{"compound": "YGaN2", "space_group": "P2/m", "method": "r2SCAN+D3(BJ)-ATM", "average high-frequency dielectric constant": 8.639, "orientationally averaged refractive index in the long-wavelength limit": 2.939}
{"compound": "CdGa4P4Se", "space_group": "No. 160", "system": "[1-100], [11-20] shear strain component = +1.8%", "method": "CHGNet 0.3.0+D3(BJ) (machine-learned potential)", "energy difference ΔE with respect to the unstrained lattice [meV atom⁻¹]": 0.285, "shear stress component [GPa]": 0.255}